Formula, Symmetry, Case, Functional, Specific surface energy [J/m²]
Sb4O4BrF3, "P2_1/m, #11", (1 0 -2) slab, r²SCAN+rVV10, 0.20
GaZnGeN3, "P2_1, #4", (2 0 1) slab, r2SCAN, 1.75
tungsten nitride W7N, "Amm2, #38", (1 0 0) slab, r2SCAN, 1.84
AgO, C2/c, (11-1) surface, PBEsol, 0.75
potassium magnesium bismuth selenide KMg2BiSe, "P2_1/c, #14", (0 1 2) slab, r²SCAN+rVV10, 0.51
L10 NiFe, -, (2 0 1) slab, r2SCAN, 2.56
LiInSi, F-43m, (111) surface, r²SCAN+rVV10, 0.43
barium zinc antimonide BaZn2Sb2, "Pnma, #62", (1 0 1) slab, r²SCAN+rVV10, 0.65